gas-phase dissociation NiCpF → NiF + Cp by B2GP-PLYP-D3(BJ)//ωB97X-D3(BJ) (remark: not checked against measurements) → bond dissociation energy at 0 K 3.20 eV
the gas-phase dissociation NiHCl → NiCl + H by ωB97M-V//ωB97X-D3(BJ) (remark: not checked against measurements; an electronic state is unsure) → bond dissociation energy at 0 K 2.35 eV
gas-phase dissociation MoCl2(OMe) → MoCl2 + OCH3 by ωB97M-V//ωB97X-D3(BJ) (remark: not checked against measurements) → bond dissociation energy at 0 K 3.79 eV
gas-phase dissociation pyridazine → C4H3N2 (SMILES [c]1ccnnc1) + H by ωB97M-V//ωB97X-D3(BJ) (remark: not checked against measurements) → bond dissociation energy at 0 K 4.82 eV